Computed values

According to r2SCAN+rVV10, PbGe2Cl6 in C2/m has a harmonic average of the effective mass of holes over crystal directions of 2.546 m_e.